{"compound": "Na2SrMg(PO4)2", "space_group": "C2/c", "method": "r²SCAN", "single-crystal elastic constant C46 [GPa]": 1.0}
{"compound": "CsTlFe2I8", "space_group": "P-3", "method": "r²SCAN+U+rVV10", "total magnetic moment per atom [μ_B/atom]": 0.00}
{"compound": "trigonal bismuth magnesium indium bromide (BiMgInBr6)", "space_group": "P-31c", "method": "r²SCAN+rVV10", "E_above_hull [meV per atom]": 68, "E_coh [eV/atom]": 2.84, "D_calc [g/cm3]": 4.49, "ΔE_f with SOC [eV/atom]": -1.025}
{"compound": "rhombohedral sodium lithium rhodium chloride (Na2LiRhCl6)", "space_group": "R3", "method": "r²SCAN", "electron band mass [mₑ]": 12.00}
{"compound": "La2Fe2Ge2C", "space_group": "C2/m", "method": "r²SCAN", "mean atomic volume [Å^3/atom]": 19.1}
{"compound": "monoclinic BaB4O6F2", "space_group": "Cc", "method": "r²SCAN", "F 2p PDOS per atom integrated over occupied states": 5.6, "fluorine 2p band centre (filled states only, valence band top at zero) [eV]": -3.28}
{"compound": "monoclinic KSbP2Se6", "space_group": "P21", "method": "r²SCAN+rVV10 shifted to the HSE06 gap", "long-wavelength limit of the optical refractive index n_∞": 2.73, "high-frequency dielectric constant": 7.45, "refractive index at 589 nm": 3.04, "static electronic birefringence": 0.191, "Δn at 589 nm": 0.224, "direct absorption onset at α = 1 μm⁻¹ [eV]": 2.69}
{"compound": "Cs2LiTlBr6", "space_group": "Fm-3m", "method": "r²SCAN+rVV10", "Cs 5p PDOS per atom integrated over occupied states": 6.0, "cesium 5p band centre (filled states only, valence band top at zero) [eV]": -6.44, "Tl 6s PDOS per atom integrated over occupied states": 1.1, "thallium 6s band centre (filled states only, valence band top at zero) [eV]": -5.77, "Tl 6p PDOS per atom integrated over occupied states": 1.4, "Br 4p PDOS per atom integrated over occupied states": 5.5}